DFT results

Within HISS, interstitial hydrogen in low-density amorphous InGaZnO$_{4}$ (4.75 g/cm³) (168-atom sample no. 7) (remark: a learned potential made the glass; the activation energy is too high, to judge by measurements) is found to have a long-range migration barrier from the deepest site (charge +1) of 1.70 eV.
an O vacancy in amorphous In-Ga oxide (In:Ga = 2:1) (180-atom sample no. 4) was studied in DFT (r2SCAN) (remark: a learned potential made the glass; not checked against measurements), where its long-range migration barrier from the deepest site (charge +2) equals 1.45 eV.
H_i in a-In-Ga-Zn-O (In:Ga:Zn = 3:1:1) (168-atom sample no. 3) was studied in HISS (remark: a learned potential made the glass; the activation energy is too high, to judge by measurements; corrected for the glass's own relaxation), where its long-range migration barrier from the deepest site (charge +1) equals 1.64 eV.